| Compound | Space group | Case | Method | Total indium spin population [electrons] | Total nitrogen spin population [electrons] | Total oxygen spin population [electrons] | Total silicon spin population [electrons] |
|---|---|---|---|---|---|---|---|
| bixbyite In2O3 | Ia-3 | substitutional nitrogen impurity at the oxygen site paired with a substitutional silicon impurity at the indium site (NO–SiIn), q = +3, S = 1/2, 6-fold coordinated In site with a mean O–In distance of 2.19 Å, approximate C1 symmetry | DD-PBE0 on HSE06 geometries | 0.02 | 0.72 | 0.27 | 0.00 |